## MoMnNi₁₄ (P4/mmm, no. 123), point defect Cu_{Ni} (site 1 of 5), 1-in-28 replacement
PBEsol results
density of states within about 0.4 eV of the Fermi energy: 1.388 states/eV per atom
degree of spin polarisation around EF: -17.06 %
total spin moment ms of the cell: 13.43 Bohr magnetons
highest spin moment of any atom: 2.975 Bohr magnetons

## ordered Zr₀.₅Ti₀.₅Zn₂ (F4̄3m, no. 216), point defect V_{Zr}×, supercell of 24 atoms
r2SCAN+D3(BJ) results
density of states within about 0.4 eV of the Fermi energy: 0.491 states/eV per atom
degree of spin polarisation around EF: -0.23 %
highest spin moment of any atom: 1.308 Bohr magnetons

## triiron tetraoxide (I4₁/amd, no. 141), point defect Os_{Fe} (6-fold site), 1-in-12 replacement
BLYP results
density of states within about 0.4 eV of the Fermi energy: 0.939 states/eV per atom
degree of spin polarisation around EF: -40.80 %
total spin moment ms of the cell: 47.23 Bohr magnetons
highest spin moment of any atom: 3.871 Bohr magnetons

## Ta₂NbB₆ (P3̄1m, no. 162), point defect Zr_{Ta}, 1-in-6 replacement
PBEsol results
density of states within about 0.4 eV of the Fermi energy: 0.301 states/eV per atom

## Hf₃Mo₂Pd (Cmmm, no. 65), point defect V_{Hf}× (14-fold site), supercell of 24 atoms
HSE06 results
density of states within about 0.4 eV of the Fermi energy: 0.659 states/eV per atom

## YPd2Sn (P63/mmc), neutral Sn-on-Y antisite, 32-atom cell
PBEsol results
density of states within about 0.4 eV of the Fermi energy: 0.449 states/eV per atom

## CaAu₄Ag₂ (I4/mmm, no. 139), point defect Agᵢ×, supercell of 28 atoms
LDA results
density of states within about 0.4 eV of the Fermi energy: 0.302 states/eV per atom

## C15 TiCr₂
r²SCAN results
density of states within about 0.4 eV of the Fermi energy: 0.595 states/eV per atom

## CaPd₂Ag₄ (I4/mmm, no. 139)
r²SCAN results
density of states within about 0.4 eV of the Fermi energy: 0.310 states/eV per atom

## TiVMo₂N₄ (P3m1, no. 156), point defect Mn_{V}, 1-in-4 replacement
HSE06 results
remark: doubtful: the cells may differ in a second way, such as a distortion that only some of them made, so their differences needn't come from the stated change
density of states within about 0.4 eV of the Fermi energy: 0.302 states/eV per atom

## CaMg₂Hf₉N₃ (P3̄m1, no. 164)
PBEsol results
density of states within about 0.4 eV of the Fermi energy: 0.604 states/eV per atom
excess enthalpy over a mechanical mixture of Pm3̄m MgHf₃N and Pm3̄m CaHf₃N: 18.83 meV per atom

## K₂NaCdF₆ (I4/m, no. 87), point defect V_{F}× (4-fold site), supercell of 30 atoms
PBEsol results
remark: doubtful: the average over energy may be far from the value at the Fermi level itself, and can even change the other way
density of states within about 0.4 eV of the Fermi energy: 0.499 states/eV per atom

## MgLa₂Y (C2/m, no. 12)
HSE06 results
density of states within about 0.4 eV of the Fermi energy: 1.018 states/eV per atom

## La₂AsSe (C2/c, no. 15)
AM05 results
density of states within about 0.4 eV of the Fermi energy: 0.425 states/eV per atom

## Ca₂Pd₆Sb (C2/m, no. 12), point defect Li_{Pd} (10-fold site), 1-in-24 replacement
PBEsol results
density of states within about 0.4 eV of the Fermi energy: 0.464 states/eV per atom

## Sc₂Ni₂GaSi (C2/m, no. 12)
AM05 results
density of states within about 0.4 eV of the Fermi energy: 0.752 states/eV per atom

## bismuth oxytelluride (I4/mmm, no. 139), point defect Pd_{Bi}, 1-in-10 replacement
HSE06 results
density of states within about 0.4 eV of the Fermi energy: 0.164 states/eV per atom

## FeB-type hafnium monosilicide (Pnma, no. 62), point defect Siᵢ×, supercell of 32 atoms
optB88-vdW results
density of states within about 0.4 eV of the Fermi energy: 0.329 states/eV per atom

## TaW₃Se₆Te₂ (P3m1, no. 156), point defect Cl_{Se} (site 6 of 6), 1-in-18 replacement
rVV10 results
remark: doubtful
density of states within about 0.4 eV of the Fermi energy: 0.421 states/eV per atom

## Hf₂Nb₄CN₅ (P3m1, no. 156)
HSE03 results
density of states within about 0.4 eV of the Fermi energy: 0.262 states/eV per atom

## IrPdNi₂Si₂ (P4mm, no. 99), point defect Pd_{Ni}×, supercell of 24 atoms
MS1 results
density of states within about 0.4 eV of the Fermi energy: 0.379 states/eV per atom

## Zr₂S₃ (P3̄1c, no. 163), point defect Zrᵢ×, supercell of 40 atoms
r2SCAN+SOC results
density of states within about 0.4 eV of the Fermi energy: 0.513 states/eV per atom

## Fe2NiGa (P4/mmm), Pt substituting for Ni, 12.5% Pt
r²SCAN results
density of states within about 0.4 eV of the Fermi energy: 0.607 states/eV per atom
degree of spin polarisation around EF: -45.12 %
total spin moment ms of the cell: 44 Bohr magnetons
highest spin moment of any atom: 2.820 Bohr magnetons

## Ti₃Mo₁₃ (Amm2, no. 38)
optB88-vdW results
density of states within about 0.4 eV of the Fermi energy: 0.625 states/eV per atom